Q: What does WC give for orthorhombic BInPSb in Pmm2 (remark: doubtful: it includes the strain energy of another functional's geometry)?
A: The ΔH$_f$ is 0.17 eV/atom.

Q: What does GGA-PBE give for hexagonal As$_3$InY$_2$ in P-6m2 (remark: doubtful: it includes the strain energy of another functional's geometry)?
A: The ΔH$_f$ is -0.87 eV/atom.

Task: estimate the PET-MAD-S 1.6 (machine-learned potential) result for tetragonal BClN$_2$Sn in I-4m2.
Answer: ΔH$_f$ -0.32 eV/atom

Q: What does GGA-PBEsol give for tetragonal Al$_2$O$_2$Se in I4/mmm?
A: The ΔH$_f$ is -1.89 eV/atom.

Task: estimate the GGA-PBE result for orthorhombic GeO$_4$Ti in Cmmm.
Answer: ΔH$_f$ -2.32 eV/atom

Experiment gives SnTe (Fm-3m) a formation enthalpy of -59.4 kJ/mol.
Task: estimate the PET-OMat-S (machine-learned potential) result for SnTe in Cmcm (remark: doubtful: it includes the strain energy of another functional's geometry).
Answer: ΔH$_f$ -0.26 eV/atom

Task: estimate the PBE+U result for tetragonal Cr$_2$O$_6$Ru in P4$_2$/mnm.
Answer: ΔH$_f$ -1.90 eV/atom

Q: What does SevenNet-l3i5 (machine-learned potential) give for cubic Mn$_3$Pt in Pm-3m?
A: The ΔH$_f$ is -0.03 eV/atom.